First-principles data

FeCd2Ag [P4/mmm], +3% biaxial strain in the (001) plane, other dimensions held by LDA -> total magnetic moment per atom 0.63 μB per atom
pyrophanite (TiMnO3) [R-3] by r2SCAN (remark: not the ground state) -> total magnetic moment per atom 1.00 μB per atom
CrPtPdCu [F222] by HSE06 -> total magnetic moment per atom 0.84 μB per atom
ScAuCo4 [F-43m] by HISS -> total magnetic moment per atom 1.03 μB per atom
Sr2CoO2Cl2 [I4/mmm] by r2SCAN+rVV10 -> total magnetic moment per atom 0.39 μB per atom
AgMnO$_2$ [C2/m], biaxially strained by -2% in the (100) plane by r2SCAN (remark: not the ground state) -> total magnetic moment per atom 1.00 μB per atom
2H-VTe$_2$ by HSE03 -> total magnetic moment per atom 0.33 μB per atom
Fe$_5$SiAs [P4/mmm], biaxially strained by -3% in the (001) plane by PBEsol+SOC -> total magnetic moment per atom 1.29 μB per atom
VS$_2$ [R-3m], biaxially strained by +1.6% in the (0001) plane by r2SCAN+rVV10 -> total magnetic moment per atom 0.31 μB per atom
ScCo$_4$Zn [F-43m], +1.5% axial strain in the [111] direction by r2SCAN -> total magnetic moment per atom 0.97 μB per atom
TiMn2Ga [Fm-3m], +2.4% biaxial strain in the (001) plane by MGGAC (remark: doubtful) -> total magnetic moment per atom 1.30 μB per atom
CrCo$_2$Al [I4/mmm] by r2SCAN -> total magnetic moment per atom 0.75 μB per atom [measured: CrCo2Al (Fm-3m): saturation moment per atom 0.325 μB (approximate value, sample possibly site-disordered)]
BaFeTeO6 [P312] by TASK -> total magnetic moment per atom 0.44 μB per atom
VFeSb [P6$_3$/mmc], +3% axial strain in the [1-100] direction by MS-PBEl (remark: doubtful) -> total magnetic moment per atom 0.52 μB per atom
TaCo2Ga [I4/mmm] by PBEsol -> total magnetic moment per atom 0.49 μB per atom
LaPdMnGe2 [I-4m2], at 10 GPa by PBEsol -> total magnetic moment per atom 0.69 μB per atom
CrNi$_2$PtN [P4/mmm] by r2SCAN -> total magnetic moment per atom 0.77 μB per atom
Mn$_2$OSe [Fdd2] by r2SCAN50 -> total magnetic moment per atom 0.00 μB per atom
Ba$_2$RuZnO$_6$ [Fm-3m], +2% axial strain in the [111] direction by PBEsol (remark: not the ground state) -> total magnetic moment per atom 0.20 μB per atom
VNi$_2$Si$_2$ [I4/mmm] by N12 -> total magnetic moment per atom 0.14 μB per atom
AgMn$_2$InTe$_4$ [I-42m], biaxially strained by -1.5% in the (001) plane by DD-RSH-CAM -> total magnetic moment per atom 0.00 μB per atom
MnAlF$_5$ [Immm], +2.4% (100) biaxial strain, out-of-plane dimension fixed by LDA -> total magnetic moment per atom 0.71 μB per atom
Ce$_3$CoSn [Pm-3m] by mBEEF -> total magnetic moment per atom 0.70 μB per atom
CsCl-type ZnMn, keeping the TaMn lattice by AM05 -> total magnetic moment per atom 1.55 μB per atom
Sc$_2$CuO$_4$ [P4/ncc] by HSE06 (remark: not the ground state) -> total magnetic moment per atom 0.14 μB per atom
AgCuAsO4 [I-4] by SCAN0 -> total magnetic moment per atom 0.14 μB per atom
SrMoF$_6$ [P312], biaxially strained by -0.8% in the (11-20) plane by BLYP -> total magnetic moment per atom 0.25 μB per atom
LaFeGe [I41md] by HSE12s (remark: not the ground state) -> total magnetic moment per atom 1.00 μB per atom
FeIr$_3$ [P4/mmm], biaxially strained by +3.6% in the (110) plane by TM -> total magnetic moment per atom 0.00 μB per atom
Ca$_2$MnO$_3$ [Immm] by PBEsol+SOC -> total magnetic moment per atom 0.00 μB per atom
Sc$_5$FeSe$_6$ [P-31m], keeping the Sc$_5$FeTe$_6$ lattice by r2SCAN -> total magnetic moment per atom 0.26 μB per atom
Ta3TiV2Cu2 [Pmm2] by r2SCAN+D3(BJ) -> total magnetic moment per atom 0.20 μB per atom